When the neutral Rb self-interstitial in rubidium niobate (P4mm) (30-atom supercell, elemental reference states) is calculated with RPBE (remark: doubtful: it includes the strain energy of another functional's geometry), the formation energy is 3.3 eV. When a neutral missing Se atom (next to 3 Nb) in NbWSe4 (P-6m2) (24-atom supercell, elemental reference states) is calculated with PET-OMat-S (machine-learned potential) (remark: doubtful: it includes the strain energy of another functional's geometry), the formation energy is 2.3 eV. We ran DFT-PBEsol on a neutral Pd interstitial in Pd (Fm-3m) (27-atom cell, from the pure elements) (remark: doubtful) and found that its formation energy is 6.6 eV. We ran DFT-r2SCAN on a neutral Sc vacancy (site 2 of 2) in Sc4InN5 (R-3m) (30-atom cell, from the pure elements) (remark: doubtful: it includes the strain energy of another functional's geometry) and found that its formation energy is 10.3 eV. When neutral Cd on the Se site in Cd3S2Se (P3m1) (24-atom supercell, elemental reference states) is calculated with DFT-PBE (remark: doubtful: it includes the strain energy of another functional's geometry), the formation energy is 3.6 eV. We ran PBE+D3(BJ) on a neutral H interstitial in Ga4AlAs4Sb (P1) (30-atom cell, from the pure elements) (remark: doubtful: it includes the strain energy of another functional's geometry) and found that its formation energy is 1.4 eV. We ran DFT-PBEsol on a neutral missing O atom in BiRuO3 (R3c) (30-atom supercell, elemental reference states) and found that its formation energy is 3.1 eV. We ran DFT-PBE on the neutral Sb self-interstitial in aluminum antimonide (Cmc21) ((11-20) biaxial strain ε = +1.2%, 32-atom cell, Al-rich limit) and found that its formation energy is 2.6 eV. When a neutral missing C atom in Ge2SiC (Pmn21) (32-atom supercell, elemental reference states) is calculated with DFT-r2SCAN (remark: doubtful: it includes the strain energy of another functional's geometry), the formation energy is 2.2 eV. When neutral Si on the Ge site in GeSi3 (R-3m) (32-atom simulation cell, Si-rich chemical potentials) is calculated with r²SCAN+D3(BJ) (remark: doubtful: it includes the strain energy of another functional's geometry), the formation energy is 3.0 eV. When a neutral missing Ni atom (8-fold site) in Ni3Al4 (P-1) (35-atom simulation cell, Al-rich chemical potentials) is calculated with PET-OMAD-S (machine-learned potential), the formation energy is 0.6 eV. When a neutral missing Ga atom (site 3 of 4) in Ga4Al2N5P (P3m1) (36-atom supercell, elemental reference states) is calculated with DFT-PBE, the formation energy is -0.7 eV. We ran DFT-r2SCAN on a neutral missing Al atom in GaAl2AsSb2 (Cm) (30-atom supercell, elemental reference states) (remark: doubtful) and found that its formation energy is 3.1 eV. When a neutral missing Ag atom in AgGa2 (P4/mmm) (24-atom simulation cell, Ga-rich chemical potentials) is calculated with DFT (LDA) (remark: doubtful: it includes the strain energy of another functional's geometry), the formation energy is 0.8 eV. When a neutral missing Zr atom in HfZrCN (P4/mmm) (32-atom supercell, elemental reference states) is calculated with DFT-PBE (remark: doubtful: it includes the strain energy of another functional's geometry), the formation energy is 4.8 eV. When neutral Te on the Mo site in ZrMoS3Te (P3m1) (24-atom supercell, elemental reference states) is calculated with PET-OMAD-S (machine-learned potential) (remark: doubtful: it includes the strain energy of another functional's geometry), the formation energy is 4.7 eV.